Simulation summary

SmPt2Si2 in P4/nmm, (101) surface, ending in PtSi over PtSi and PtSi and, on the other side, ending in 2 Sm over PtSi
functional: r2SCAN
averaged surface energy E_surf: 1.53 J/m²
average tensile surface stress (τ11 + τ22)/2: 1.3 N/m